DFT results

[r2SCAN with half a core hole] amorphous InGaZnO4 of low density (5.53 g/cm³), O atom (neighbours Ga at 1.86 Å (which has 4 O), Zn at 1.94 Å (4 O), In at 2.32 Å (6 O), In at 2.40 Å (6 O)), defect-free, quenched sample 4, 1 eV broadening, energy scale calibrated to ZnO's measured peak (remark: not checked against measurements; a learned potential made the glass): X-ray absorption cross-section σ at O K-edge peak 1 of 3 = 0.85 Mb, O K-edge XANES peak height (absolute cross section, 2nd of 3 peaks) = 1.26 Mb, maximum cross-section of the 3rd of 3 peaks in the O K-edge absorption spectrum = 0.49 Mb